Calculated properties

PET-MAD-S 1.6 (machine-learned potential) predicts that TiRuIrAl (P4mm) has a bulk modulus B of 200 GPa.

r2SCAN predicts that the (110) surface of CaHF (F-43m) (11.6 Å film) has an ionization potential of 5.12 eV.

r2SCAN gives the (010) surface of GeSiN2O (Cm) (4.5 Å film) (remark: doubtful: it includes the strain energy of another functional's geometry) an E_surf of 2.25 J m⁻².

r2SCAN gives a neutral titanium-site vacancy (V_Ti) in ordered Hf0.5Ti0.5O2 (P2_1/m) (24-atom supercell, referenced to the pure elements) a formation enthalpy of 13.36 eV.